First-principles data

Within HSE06, Cu on Ti's site in anatase TiO2 [I41/amd] (charge +1, spin 2, about Cs symmetry, nucleus: Ti with 6 O at 1.84 to 2.28 Å, 3.32 Å from the atom with the most spin) (remark: hardly checked against measurements for such a metal; a lower, rearranged state exists) is found to have an isotropic part of the ⁴⁷Ti hyperfine tensor of 1.74 MHz and a dipolar hyperfine constant T for ⁴⁷Ti (A∥ = a_iso + 2T) of 0.07 MHz.